DFT results

one-shot HSE06 on r2SCAN+rVV10 orbitals and geometries run on slab model of the monoclinic ZrO₂ (010) surface (P21/c, free-standing, 5 cation layers), no adsorbates (remark: not checked against measurements; the k-mesh can miss a band edge) finished: ionization energy averaged over both surfaces = 8.77 eV, electron affinity χ (two-surface average) = 4.03 eV
r2SCAN+rVV10 run on slab model of the tetragonal Hf₀.₅Zr₀.₅O₂ (101) surface (P42/nmc, free-standing, 5 cation layers), 3.6 × 3.6 × 5.2 Å cell setting, Hf/Zr ordered in alternate layers, substitutional NH on 4 O site(s) per 45 Å² of each surface (remark: not checked against measurements; sensitive to the arrangement of H; the k-mesh can miss a band edge) finished: ionization potential (IP) at the face with the lower vacuum level = 5.36 eV, computed band gap (counting any surface states) = 4.12 eV
one-shot HSE06 on r2SCAN+rVV10 orbitals and geometries run on a free-standing (101) film of 6 cation layers cut from tetragonal (P42/nmc) Hf0.5Zr0.5O2, indexed on a 3.6 × 3.6 × 5.2 Å cell, Hf and Zr in alternate planes, bare, doped with 1 La for Hf and 1 F for O per 45 Å² cell, dopants in the middle layers (remark: not checked against measurements; the doped film is only metastable; the k-mesh can miss a band edge) finished: ionisation energy on the higher-vacuum-level side = 7.88 eV, ionization potential (IP) at the face with the lower vacuum level = 7.70 eV, E_EA on the high-vacuum-level side of the film = 2.53 eV, EA (lower-vacuum-level face) = 2.35 eV, computed band gap (counting any surface states) = 5.35 eV
one-shot HSE06 on r2SCAN+rVV10 orbitals and geometries run on freestanding (001)-oriented HfO₂ thin film 6 cation layers thick, cut from the ferroelectric orthorhombic Pca2_1 phase, polar c axis, 3 H₂O adsorbed on each surface per 26 Å² cell, surfaces labeled by the as-cut polarization (remark: not checked against measurements; the film left that phase as it relaxed, and what it became depends on the search; some molecules are loosely bound and turn easily; sensitive to the arrangement of H; the k-mesh can miss a band edge) finished: VBM depth below the vacuum level of the negative polar face = 5.65 eV, electron affinity (positive polarization face) = 1.62 eV, EA (negative polar face) = 0.74 eV, computed band gap (counting any surface states) = 4.91 eV